According to r²SCAN-D4//ωB97X-D3(BJ), the removal of SiH3O from gaseous SiF2(OSiH3) to leave SiF2 (remark: not checked against measurements) has an energy required to break the bond at T = 0 K of 3.77 eV.
According to PBEsol on r²SCAN+rVV10 geometries, a free-standing (100) film of 4 cation layers cut from body-centred tetragonal (P42/mnm) GaN (hkl relative to a 5.5 Å × 5.5 Å × 3.2 Å cell, unpassivated) (remark: not checked against measurements) has a surface energy σ (mean of both faces) of 1.21 J/m², an energy relative to bulk wurtzite (P63mc) of 442.2 meV per cation, an energy of the crystal that it was cut from relative to the bulk wurtzite (P63mc) phase of 114.1 meV per cation and an absolute electrostatic potential energy difference between the vacuum regions on either side of the slab of 0.00 eV.
At the HSE06 level, a defect pair of nitrogen replacing oxygen and a hydrogen interstitial in tetragonal germanium dioxide (charge +1, spin 1/2, about Cs symmetry, nucleus: O with 3 Ge at 1.89 to 1.92 Å and 1 H at 2.14 Å, 2.67 Å from the atom with the most spin, mean of 2 alike) shows an isotropic ¹⁷O hyperfine constant A_iso of -7.56 MHz, a ¹⁷O dipolar hyperfine coupling T (A∥ = a_iso + 2T) of -3.77 MHz, a ¹⁷O quadrupolar coupling constant C_Q of 7.75 MHz, a η_EFG of 0.12, a spin density integrated over the atom's Voronoi cell of 0.020 electrons and a local s-channel spin population (PAW-sphere projection) of 0.001 electrons.
According to r2SCAN, ordered Ga-for-Al substitution (1 per 2 Al sites) in aluminum nitride (P6_3mc) (WZ structure, P3m1 AlGaN2 cell, charge state q = 0, Ga substituted on whole (0001) planes, tension ∥ [0001], other σ_ij = 0) has a true stress at 1% elongation of 3.67 GPa, a true stress at 2.5% elongation of 9.28 GPa, a true stress at 5% elongation of 18.2 GPa, a true stress at 7.5% elongation of 26.3 GPa, a true stress at 10% elongation of 32.9 GPa and a true stress at 12.5% elongation of 37.3 GPa.
According to HISS, F_O in amorphous In-Ga-Zn-O (In:Ga:Zn = 2:3:1) (O site with bonds of 1.91 Å to Ga, 1.95 and 1.98 Å to Zn and 2.20 Å to In before substitution) (remark: a learned potential made the glass; not checked against measurements; one site in one model; the ion has left its site, so it's more like an interstitial near a neutral vacancy; a lower form of another sort isn't counted) has a (−1/+1) thermodynamic transition level below the conduction band edge of 0.15 eV.
According to ωB97X-D3(BJ), gaseous PCl2Br⁻ (doublet, anion of: bromodichlorophosphine) has a harmonic wave number ν̃ of vibration 1 of 6 in order of increasing energy of 27 cm^-1, a harmonic wave number ν̃ of vibration 2 of 6 in order of increasing energy of 112 cm^-1, a harmonic wave number ν̃ of vibration 3 of 6 in order of increasing energy of 139 cm^-1, a harmonic wave number ν̃ of vibration 4 of 6 in order of increasing energy of 204 cm^-1, a harmonic wave number ν̃ of vibration 5 of 6 in order of increasing energy of 271 cm^-1 and a harmonic wave number ν̃ of vibration 6 of 6 in order of increasing energy of 507 cm^-1.
At the r²SCAN+rVV10 level, an O atom (in C4H10AlO4; bonded to H and O) of the adsorbed product of the step O-AlMe(OiPr)* + O3 → O-AlMe(OCMe2-OOOH)* (earlier: AlMe2(OiPr) monomer binds at O-H and loses Me as CH4) on α-cristobalite SiO2(101) with 4.9 single silanols per nm² (coverage 0.61 per nm²) (remark: the product may have lower forms) shows an oxygen–hydrogen bond length of 0.97 Å, a length of the O–O bond of 1.42 Å and a vertical position with respect to the top non-H surface atom prior to adsorption of 1.5 Å.
According to r2SCAN, an O atom (bonded to 1 In, 1 Ga and 1 Zn; 3.72 Å from the defect) at interstitial H (charge -1; as a hydroxyl; nearest metals Ga at 2.4 Å, In at 2.6 Å, Ga at 2.7 Å, Zn at 2.8 Å and In at 3.3 Å) in amorphous InGaZnO4 (remark: not checked against measurements; a learned potential made the glass; it may ionize in a larger cell; metals trap two of the electrons, and in HSE06 such forms are almost never as stable as charge +1; without the cell's charged background, about 0.2 eV higher per unit of positive charge; with the core hole its sign may differ) has an initial-state O 1s core-level binding energy shift relative to the O average in the defect-free film of -0.40 eV and an initial-state oxygen 1s core-electron binding energy minus that of the same atom without the defect of 0.14 eV.